With LAK on r2SCAN geometries, we obtain for an O atom (bonded to 1 In and 3 Zn; 3.27 Å from the defect) at an O vacancy holding one H (charge -1; as H on metal; the missing O was bonded to 1 In, 1 Ga and 1 Zn; nearest metals In at 1.7 Å, Ga at 1.8 Å, Zn at 2.1 Å, Zn at 2.8 Å and Ga at 3.1 Å) in a-InGaZnO4 (cooling rate 3 K/ps) (remark: such values missed their lab check; a learned potential made the glass; metals trap two of the electrons, and in HSE06 such forms are almost never as stable as charge +1) a ¹⁷O QCC (C_Q) of 2.64 MHz.